1. Al2GaB3N6(10-10) surface [P31m, No. 157], 4.3 Å slab: DFT-LDA ionization potential (IP) 5.2 eV
2. BaAgSi(001) surface [P213, No. 198], 13.6 Å slab: GGA-PBEsol specific surface energy 0.8 J m-2
3. LaAgSeSO8 [P3m1, No. 156]: WC formation energy from the elements -1.5 eV atom⁻¹
4. Ba3SnCl2 [Immm], (001) surface, 13.7 Å film: HSE (remark: doubtful: this k-mesh is coarse for a metal) ionization potential (IP) 1.7 eV
5. Ga8P3As5 [P2]: r²SCAN calculated largest eigenvalue gap in the neighborhood of the Fermi level 1.448 eV, calculated energy of the lowest unoccupied state relative to the highest occupied state 1.448 eV
6. Co5Pd3 [I4/mmm, No. 139], nickel-for-cobalt substitution (next to 8 Co and 4 Pd), 5% Ni doping: GGA-PBEsol cell parameter a 5.172 angstrom, c-axis lattice parameter 7.285 angstrom, ⟨d⟩ from the doped site to its 12 NNs 2.592 angstrom, change in average atomic volume 0.013 %
7. BaLaAs [Fmmm, No. 69]: HSEsol calculated band gap E_g 0.0 eV
8. YSiTe3 [P-31m, No. 162], nanosheet, thickness of 2 layers: rVV10 ionization potential (IP) 5.6 eV